According to r2SCAN+rVV10, amorphous Ge33Ti27Si24Ta16 oxide (remark: a learned potential made the glass) has a dielectric constant (electronic part) of 3.14 and a static dielectric constant of 8.22. At the r2SCAN+rVV10 level, Zr0.35Al0.27Ti0.21Si0.17Ox glass (remark: a learned potential made the glass) shows a dielectric constant (electronic part) of 3.86 and a static dielectric constant of 15.1. According to r2SCAN+rVV10, amorphous As40Ge30Se30 (remark: a learned potential made the glass) has a dielectric constant (electronic part) of 11.5 and a static dielectric constant of 15.9. At the r2SCAN+rVV10 level, Si–Se glass (6 at.% Si and 94 at.% Se) (remark: a learned potential made the glass) shows a dielectric constant (electronic part) of 6.93 and a static dielectric constant of 8.44. At the r2SCAN+rVV10 level, amorphous Ge11Se89 (remark: a learned potential made the glass) shows a dielectric constant (electronic part) of 6.66 and a static dielectric constant of 8.10. At the r2SCAN+rVV10 level, amorphous Nb45Ta33Hf22 oxide (remark: a learned potential made the glass) shows a dielectric constant (electronic part) of 4.23 and a static dielectric constant of 20.2. According to r2SCAN+rVV10, amorphous Al46Hf32Si22 oxide (remark: a learned potential made the glass) has a dielectric constant (electronic part) of 3.18 and a static dielectric constant of 11.2. According to r2SCAN+rVV10, HfSiZrOx glass (Hf:Si:Zr = 59:30:11) (remark: a learned potential made the glass) has a dielectric constant (electronic part) of 3.69 and a static dielectric constant of 13.8. At the r2SCAN+rVV10 level, Zr0.5Ti0.42La0.08Ox glass (remark: a learned potential made the glass) shows a dielectric constant (electronic part) of 5.01 and a static dielectric constant of 28.4. According to r2SCAN+rVV10, Zn0.5Ga0.23Sn0.15W0.12Ox glass (remark: a learned potential made the glass) has a dielectric constant (electronic part) of 3.99 and a static dielectric constant of 13.9. According to r2SCAN+rVV10, LaAlOx glass (La:Al = 54:46) (remark: a learned potential made the glass) has a dielectric constant (electronic part) of 3.63 and a static dielectric constant of 17.9. At the r2SCAN+rVV10 level, In–As–Te glass (20 at.% In, 8 at.% As and 72 at.% Te) (remark: a learned potential made the glass) shows a dielectric constant (electronic part) of 15.8 and a static dielectric constant of 32.8. According to r2SCAN+rVV10, Zr0.51Bi0.49Ox glass (remark: a learned potential made the glass) has a dielectric constant (electronic part) of 4.88 and a static dielectric constant of 28.0. According to r2SCAN+rVV10, ZrTaOx glass (Zr:Ta = 76:24) (remark: a learned potential made the glass) has a dielectric constant (electronic part) of 4.65 and a static dielectric constant of 21.9. At the r2SCAN+rVV10 level, HfLaOx glass (Hf:La = 80:20) (remark: a learned potential made the glass) shows a dielectric constant (electronic part) of 4.30 and a static dielectric constant of 21.2. According to r2SCAN+rVV10, amorphous Hf48Ti22La20Ba10 oxide (remark: a learned potential made the glass) has a dielectric constant (electronic part) of 4.22 and a static dielectric constant of 21.0. At the r2SCAN+rVV10 level, Ge–Si–Se glass (43 at.% Ge, 17 at.% Si and 40 at.% Se) (remark: a learned potential made the glass) shows a dielectric constant (electronic part) of 11.9 and a static dielectric constant of 16.8. At the r2SCAN+rVV10 level, Zr-Hf-O-N glass (cation ratio Zr:Hf = 61:39, N/(N+O) = 0.5) (remark: a learned potential made the glass) shows a dielectric constant (electronic part) of 6.35 and a static dielectric constant of 27.1. According to r2SCAN+rVV10, amorphous Zr51Ba28Ti21 oxide (remark: a learned potential made the glass) has a dielectric constant (electronic part) of 4.16 and a static dielectric constant of 19.1. According to r2SCAN+rVV10, a-Si31C38H31 (ρ = 2.325 g/cm³) (remark: a learned potential made the glass) has a dielectric constant (electronic part) of 5.65 and a static dielectric constant of 8.41. At the r2SCAN+rVV10 level, SiBAlOx glass (Si:B:Al = 78:12:10) (remark: a learned potential made the glass; the cells have voids) shows a dielectric constant (electronic part) of 2.18 and a static dielectric constant of 3.97. At the r2SCAN+rVV10 level, amorphous Hf67Si27Al6 oxide (remark: a learned potential made the glass) shows a dielectric constant (electronic part) of 3.67 and a static dielectric constant of 14.5. At the r2SCAN+rVV10 level, amorphous Zr36Si35Hf23Ti6 oxide (remark: a learned potential made the glass) shows a dielectric constant (electronic part) of 3.65 and a static dielectric constant of 13.6. According to r2SCAN+rVV10, amorphous Ge10Se76S14 (remark: a learned potential made the glass) has a dielectric constant (electronic part) of 6.66 and a static dielectric constant of 8.14. At the r2SCAN+rVV10 level, Hf-Zr-Y-O-N glass (cation ratio Hf:Zr:Y = 76:17:7, N/(N+O) = 0.47) (remark: a learned potential made the glass) shows a dielectric constant (electronic part) of 5.95 and a static dielectric constant of 26.7. According to r2SCAN+rVV10, Si-B-O-N glass (cation ratio Si:B = 76:24, N/(N+O) = 0.62) (remark: a learned potential made the glass) has a dielectric constant (electronic part) of 3.21 and a static dielectric constant of 6.12. At the r2SCAN+rVV10 level, Hf0.54Si0.24La0.11Ti0.11Ox glass (remark: a learned potential made the glass) shows a dielectric constant (electronic part) of 3.82 and a static dielectric constant of 15.5. At the r2SCAN+rVV10 level, Ta0.52Nb0.41Ge0.07Ox glass (remark: a learned potential made the glass) shows a dielectric constant (electronic part) of 4.17 and a static dielectric constant of 20.1. At the r2SCAN+rVV10 level, Al0.63Zr0.27Hf0.1Ox glass (remark: a learned potential made the glass) shows a dielectric constant (electronic part) of 3.61 and a static dielectric constant of 13.9. According to r2SCAN+rVV10, amorphous Si45N39C16 at 2.666 g/cm³ (remark: a learned potential made the glass) has a dielectric constant (electronic part) of 5.19 and a static dielectric constant of 10.6. At the r2SCAN+rVV10 level, tin zinc indium oxide glass (Sn0.75Zn0.14In0.11O1.805) (remark: a learned potential made the glass) shows a dielectric constant (electronic part) of 4.37 and a static dielectric constant of 15.7. According to r2SCAN+rVV10, In0.56W0.17Al0.15Si0.12Ox glass (remark: a learned potential made the glass) has a dielectric constant (electronic part) of 3.68 and a static dielectric constant of 13.1.